First-principles data

ZrF4 in amorphous form, ligand transfer F* + Si(CH3)4 → CH3* + SiF(CH3)3, which hands CH3 to a top Zr atom (originally bonded to 6 F), 1.39 nm² cell
functional: r2SCAN+rVV10
remark: one site of one small amorphous model
Bader charge of the reacting F atom at the transition state: -0.81 e
Bader charge of the reacting Zr atom at the transition state: 2.80 e
Bader charge of the reacting Si atom at the transition state: 2.89 e
Bader charge of the reacting C atom at the transition state: -0.55 e